DFT results

methylated amorphous SiO₂ as a model for SiOCH, with 2.8 Si–CH₃ nm⁻² and 1.4 OH nm⁻², reaction OH* + pyrrole → NC4H4* + H2O, 1.45 nm² cell, gas at 10 Pa
functional: transition-state theory on rev-vdW-DF2//r²SCAN+rVV10
remark: this method missed its lab check on sticking probabilities; one patch of a glass that a learned potential made; the slab may have a lower form
log10 of the net rate per site in s⁻¹, ignoring competing reactions (150 °C): -15.4
log10 of the net rate per site in s⁻¹, ignoring competing reactions (250 °C): -12.5
log10 of the net rate per site in s⁻¹, ignoring competing reactions (350 °C): -10.5
log10 of the net rate per site in s⁻¹, ignoring competing reactions (450 °C): -9.0